Calculated properties

According to DFT (r2SCAN), polar orthorhombic (Pca21) ZrO2 ((111) film at +1% biaxial strain, single domain, axis 1 the long one and 3 along the polarization as counted from fluorite) (remark: not checked against measurements) has an elastic constant C11 of 318 GPa, an elastic constant C22 of 379 GPa, an elastic constant C33 of 376 GPa, an elastic constant C23 of 120 GPa, an elastic constant C13 of 88 GPa and an elastic constant C12 of 116 GPa.